First-principles data

| compound | space group | system | theory | remark | result | measured |
|---|---|---|---|---|---|---|
| orthorhombic perovskite ZrSrO₃ | No. 62 | - | r²SCAN | - | D_calc 5.43 g/cm^3; E_compound − E_competing phases -38 meV/atom; crystal binding energy relative to isolated atoms 6.78 eV/atom | density = 5.48 g/cm³ |
| AuI | Cmcm | - | rev-vdW-DF2 | - | D_calc 8.71 g/cm^3; E_compound − E_competing phases 91 meV/atom; N(EF) 0.16 per eV per atom | AuI (tetragonal, P42/ncm): density = 8.25 g/cm³ |
| Ni10Cu2Zn4N3 | I4/mmm | - | r²SCAN | - | atomic volume 11 Å³/atom | - |
| Ag2O(SO4)2 | I41md | - | r²SCAN | - | formation energy -0.8 eV/atom | - |
| FeCr₁₇Si₃₆ | No. 123 | - | r²SCAN | - | D_calc 5.17 g/cm^3; E_compound − E_competing phases 17 meV/atom; crystal binding energy relative to isolated atoms 4.55 eV/atom; N(EF) 0.11 per eV per atom | - |
| Al7CrTa16O48 | Cmmm | - | r²SCAN | - | formation energy -3.0 eV/atom | - |
| CuIr | No. 227 | - | r²SCAN | - | D_calc 16.21 g/cm^3; E_compound − E_competing phases 59 meV/atom; crystal binding energy relative to isolated atoms 5.43 eV/atom; N(EF) 0.89 per eV per atom | - |
| WTa₂Na₂S₆ | No. 36 | - | r²SCAN | - | formation energy -1.3 eV/atom | - |
| Co₃Ge | No. 194 | - | r²SCAN | - | atomic volume 11 Å³/atom | - |
| Sn₄KCs₃P₄ | No. 186 | - | r²SCAN | - | atomic volume 33 Å³/atom | - |
| orthorhombic RhLaO₃ | - | N replacing O | the study of a defect (r²SCAN, along one configuration coordinate) | - | RT width of the acceptor PL band 0.36 eV; HR factor of the defect 8.0 | - |
| Sc₂CdTe₄ | No. 227 | neutral Cd vacancy defect | r²SCAN+rVV10 | - | vacancy-induced change in total magnetic moment 0.00 Bohr magnetons | - |
| Zn₄Te₃Se | No. 215 | - | HSE | - | theoretical smallest direct gap 2.09 eV | - |
| L12 Al₃Sc | - | (111) facet | RPBE | on (111), next to Al and Sc | RPBE activation energy for N₂ dissociation from the gas phase 1.15 eV; RPBE energy barrier for N₂ dissociation from the molecularly adsorbed state 1.42 eV; ETS for N₂ dissociation in RPBE 1.15 eV; dissociative chemisorption energy of N₂ with fragments on neighbouring sites at the RPBE level -1.54 eV | - |
| Ti6PdZn | Pmna | - | r²SCAN+rVV10 | - | formation energy -0.2 eV/atom | - |
| RuMo₂Ti₂ | No. 166 | - | r²SCAN | - | formation energy -0.4 eV/atom | - |
| AcInO3 | Imma | - | HSE | - | theoretical bandgap energy 3.9 eV | - |
| Nb₇C₆ | No. 148 | (123̄2) facet | GGA-PBEsol | - | WF 3.8 eV | - |
| Y6AlGe2S14 | P3 | - | r²SCAN | - | rigidity modulus 31 GPa; Young's modulus 81 GPa | - |
| TaRuO₄ | No. 109 | (310) facet | r²SCAN | - | surface energy 1.6 J/m2 | - |
| TlLiNaRbF₆ | No. 4 | - | r²SCAN | - | theoretical bandgap energy 3.7 eV | - |
| Ca3PbS4 | P21/m | - | r²SCAN | - | D_calc 3.93 g/cm^3; E_compound − E_competing phases 15 meV/atom | - |
| GaOF | Pnma | - | HISS | - | theoretical Eg (HISS) 6.26 eV; theoretical excess of the smallest direct bandgap over the fundamental bandgap at the HISS level 0.00 eV | - |
| GaInTeO₆ | No. 150 | (112̄1) facet | r²SCAN | may be polar | surface energy 1.5 J/m2 | - |
| GaTi4Se8I | R3m | - | r²SCAN+rVV10 | - | atomic volume 32 Å³/atom | - |
| TaHf₂N₂ | No. 129 | (001) facet | r²SCAN | - | WF 1.8 eV | - |
| Se₃O₄ | No. 152 | - | r²SCAN | - | net magnetization 0.0 μ_B/atom | - |
| CoN | No. 136 | (100) facet | r²SCAN | - | surface energy 1.3 J/m2 | - |
| Zn₂Ag₂Zr₃ | No. 139 | neutral Zn vacancy defect | r²SCAN | - | vacancy-induced change in total magnetic moment 0.66 Bohr magnetons | - |
| NiFeSb₆ | No. 12 | - | r²SCAN | - | formation energy -0.1 eV/atom | - |
| In₃Zr₄K | No. 115 | - | a learned potential, on slabs that it relaxed and DFT didn't | - | mean surface energy γ of the equilibrium morphology (slabs relaxed by ML force field, not by DFT) 0.29 J/m2; surface area share of the dominant form in the equilibrium morphology (slabs relaxed by ML potential, not DFT) 82 %; equilibrium morphology flatness from MLFF-optimised slabs without DFT re-optimisation 8.6; elongation of the equilibrium crystal shape from slabs relaxed with a machine-learned potential rather than DFT 1; Wulff particle sphericity Ψ (surface slabs relaxed by a machine-learning force field, not DFT) 0.48 | - |
| Ga₇As₅Se₃ | No. 198 | - | HSE | - | theoretical smallest direct gap 1.56 eV | - |